First-principles data

Calculations on the reaction Ru(C2H5)Cp(CO)2* + H* → RuCp(CO)2* + C2H6* on Ru(10-15) with RPBE//rev-vdW-DF2 (remark: this method puts whole depositions too far uphill) yield a reaction energy at infinite separation of the adsorbed species of -1.81 eV.
Calculations on the reaction Mo(EtCp)2* → Mo(cyclo[C(CH2CH2)CHCHCHCH])(EtCp)* + H* on Mo(110) with RPBE//rev-vdW-DF2 (remark: this method puts whole depositions too far uphill) yield a reaction energy at infinite separation of the adsorbed species of 0.10 eV.